| compound | case | functional | remark | result |
|---|---|---|---|---|
| saddle point for P migration into the Co/Si-terminated (110) surface of CoSi2 | P at 1.2 at./nm², between its strongest binding sites on the surface and within 2.15 Å below it | rev-vdW-DF2 | the saddle leads to a state with a displaced host atom | P local-mode frequency, lower of two normal to the migration path, host frozen 308 cm-1; P vibrational frequency (higher of two transverse modes, frozen lattice) 351 cm-1 |
| Si-terminated hexagonal MoSi2(10-11) with subsurface interstitial P | P in its lowest-energy position at 2.15–4.3 Å depth, 1.4 atoms nm⁻² | rev-vdW-DF2 | metastable, as a structure with a displaced host atom lies over 1 eV lower | lowest of the three vibrational frequencies of P (host atoms fixed) 369 cm-1; middle of three vibrational eigenfrequencies with only the P atom free to move 385 cm-1; highest of the three vibrational frequencies of P (host atoms fixed) 444 cm-1 |